{"compound": "amorphous Ga-Zn-O with Ga:Zn = 1:2", "system": "Zn atom (with a share of the trapped electrons; neighbours O at 1.99, 2.02 and 2.03 Å; nearest metal Zn at 2.61 Å; 1.51 Å from the defect) at an O vacancy (charge 0; the missing O was bonded to 4 Zn; nearest metals Zn at 1.5 Å, Zn at 1.6 Å, Zn at 1.9 Å, Zn at 2.2 Å and Zn at 3.1 Å)", "method": "HSE06 ΔSCF on r2SCAN geometries", "remark": "not checked against measurements; a learned potential made the glass", "Zn 2p BE shift vs. mean Zn BE of the defect-free film [eV]": 0.15}